DFT results

With GGA-PBEsol, we obtain for tetragonal Sr2ZnN2 in I4/mmm (under biaxial strain of +1.5% in the (001) plane) a lattice strain perpendicular to the (001) planes of -0.587 %.